amorphous HfO2 film with TiN(001) top and bottom electrodes, O atom (bonded to 3 Hf at 2.04 to 2.13 Å; 2.0 Å from the defect's centre; 3.5 Å into the amorphous HfO2 from the electrode's outer plane) at interstitial H (1.6 Å into the amorphous HfO2 from the electrode's outer plane) in a stack / r²SCAN ΔSCF (remark: atoms' shifts narrowly missed their lab check; one small model of the interface; the stack has a lower, rebuilt form; includes a wider rearrangement of the stack; atoms move off their sites; the oxide's binding energies are probably too high) / core-level O 1s binding energy (from the Fermi level, calibrated to one measured line): 531.06 eV
bare monoclinic ZrO2(-111), surface O atom (bonded to 3 Zr, and to Zn of the adsorbate; 0.3 Å below the adsorbate-free surface's top heavy atom) beside the adsorbed product of the step ZnEt* → Zn* + Et* (earlier: ZnEt2 dissociates at its bond to Et), coverage 0.75 per nm² / PBEsol ΔSCF on r²SCAN+rVV10 geometries (remark: its lab check passed, but had no case like this; the product may have lower forms) / core-level O 1s binding energy (from the vacuum level of the adsorbate-free surface, calibrated to one measured line): 535.49 eV / core-level O 1s binding-energy shift (relative to the substrate's own line): 0.15 eV
α-quartz SiO2(10-10) with 7.6 vicinal silanols per nm², surface O atom (bonded to Si; accepting an H bond from N, accepting an H bond from O; 0.4 Å below the adsorbate-free surface's top heavy atom) beside reacted SiMe3(NMe2) (turned into C5H16NSi (with H from the slab, with no bond to the surface)), coverage 0.76 per nm² / r²SCAN ΔSCF on r²SCAN+rVV10 geometries (remark: its lab check passed, but had no case like this; other products may be lower) / core-level O 1s binding energy (from the vacuum level of the adsorbate-free surface, calibrated to one measured line): 536.11 eV / core-level O 1s binding-energy shift (relative to the substrate's own line): -2.01 eV / initial-state part of the O 1s shift (relative to the substrate's own line): -1.53 eV / final-state (screening) part of the O 1s shift (relative to the substrate's own line): -0.48 eV
amorphous Al2O3 between Mo(110) electrodes with 6.2 more O per nm², O atom (bonded to 4 Al at 1.79 to 2.27 Å; 3.5 Å from the defect's centre; 3.5 Å into the amorphous Al2O3 from the electrode's outer plane) at N on O's site (1.0 Å outside the electrode's outer plane) in a stack / LAK ΔSCF on r²SCAN geometries (remark: atoms' shifts narrowly missed their lab check; one small model of the interface; the stack has a lower, rebuilt form; includes a wider rearrangement of the stack; atoms move off their sites; the oxide's binding energies are probably too high) / core-level O 1s binding energy (from the Fermi level, calibrated to one measured line): 532.03 eV
hydroxyl-terminated bixbyite In2O3(111) with 3.4 bridging OH groups per square nanometer, O atom (in HO2; bonded to H and O, and to In of the surface) of the adsorbed product of the step OH* + H2O2 → OOH* + H2O, at a coverage of 0.56/nm² / r²SCAN ΔSCF on r²SCAN+rVV10 geometries (remark: the product may have lower forms; less sure, as electrons probably drifted into a level that the hole pulls down) / core-level O 1s binding energy (from the vacuum level of the adsorbate-free surface, calibrated to one measured line): 538.22 eV / core-level O 1s binding-energy shift (relative to the substrate's own line): 4.35 eV / final-state (screening) part of the O 1s shift (relative to the substrate's own line): 1.24 eV
pristine (0001) facet of hexagonal-phase La2O3, surface O atom (bonded to 3 La, and to C of the adsorbate; 0.5 Å above the adsorbate-free surface's top heavy atom) beside intact adsorbed acetic acid, at a coverage of 0.83/nm² / PBEsol ΔSCF on r²SCAN+rVV10 geometries (remark: its lab check passed, but had no case like this; at best metastable, as a reacted form is lower; a little less sure, as it converged slowly) / core-level O 1s binding energy (from the vacuum level of the adsorbate-free surface, calibrated to one measured line): 535.36 eV
amorphous Ta2O5 with 4.7 OH per nm², surface O atom (bonded to 2 Ta, and to Al of the adsorbate; 2.5 Å below the adsorbate-free surface's top heavy atom) beside the adsorbed product of the step O-H* + O-AlEt2* → (O)2AlEt* + C2H6 (earlier: AlEt3 monomer binds at O-H and loses Et as C2H6), coverage 0.79 per nm² / HSE06 ΔSCF on r²SCAN+rVV10 geometries (remark: its lab check passed, but had no case like this; one small patch, and a learned potential made the glass; the surface is metastable, as it has a lower form; the product may have lower forms) / core-level O 1s binding energy (from the vacuum level of the adsorbate-free surface, calibrated to one measured line): 536.06 eV / core-level O 1s binding-energy shift (relative to the substrate's own line): 0.74 eV
bare MgO(100), surface O atom (bonded to 5 Mg, and to Si of the adsorbate; 0.2 Å above the adsorbate-free surface's top heavy atom) beside intact adsorbed SiH2(NHtBu)2, coverage 0.71 per nm² / r²SCAN ΔSCF on r²SCAN+rVV10 geometries (remark: its lab check passed, but had no case like this) / core-level O 1s binding energy (from the vacuum level of the adsorbate-free surface, calibrated to one measured line): 535.24 eV / core-level O 1s binding-energy shift (relative to the substrate's own line): 1.37 eV / initial-state part of the O 1s shift (relative to the substrate's own line): 1.41 eV / final-state (screening) part of the O 1s shift (relative to the substrate's own line): -0.04 eV
Mo(110)-(2×1) with 0.5 ML of O in threefold hollow sites, O atom (in C12H10Co2O6; bonded to C, and to 2 Mo of the surface) of reacted dicobalt hexacarbonyl tert-butylacetylene (rearranged), at a coverage of 0.55/nm² / r²SCAN ΔSCF on r²SCAN+rVV10 geometries (remark: its lab check passed, but had no case like this; other products may be lower) / core-level O 1s binding energy (from the Fermi level, calibrated to one measured line): 531.51 eV
hydroxyl-terminated α-Al2O3(0001) at a bridging OH coverage of 15.3 nm⁻², surface O atom (bonded to H and Al, and to Ga of the adsorbate; donating 2 H bonds to O; 0.2 Å above the adsorbate-free surface's top heavy atom) beside intact adsorbed GaBr3, at a coverage of 0.73/nm² / HSE06 ΔSCF on r²SCAN+rVV10 geometries (remark: its lab check passed, but had no case like this) / core-level O 1s binding energy (from the vacuum level of the adsorbate-free surface, calibrated to one measured line): 536.50 eV / core-level O 1s binding-energy shift (relative to the substrate's own line): 2.34 eV
W(110), with half a layer of O in threefold hollows (2×1), surface O atom (bonded to 2 W, and to Mo of the adsorbate; 0.4 Å above the adsorbate-free surface's top heavy atom) beside reacted MoF6 (split into F5Mo (on O and W) and F (on W)), coverage 0.88 per nm² / r²SCAN ΔSCF on r²SCAN+rVV10 geometries (remark: its lab check passed, but had no case like this; other products may be lower) / core-level O 1s binding energy (from the Fermi level, calibrated to one measured line): 530.92 eV
am-InGaZnO4 with a surface OH concentration of 6.9 per nm², surface O atom (bonded to Zn and Ga, and to Hf of the adsorbate; 0.5 Å below the adsorbate-free surface's top heavy atom) beside reacted Hf(NEtMe)4 (turned into C12H33HfN4 (with H from the slab, on Ga and O)), at a coverage of 0.43/nm² / HSE06 ΔSCF on r²SCAN+rVV10 geometries (remark: its lab check passed, but had no case like this; one small patch, and a learned potential made the glass; the surface is metastable, as it has a lower form; other products may be lower) / core-level O 1s binding energy (from the vacuum level of the adsorbate-free surface, calibrated to one measured line): 534.37 eV / core-level O 1s binding-energy shift (relative to the substrate's own line): -0.16 eV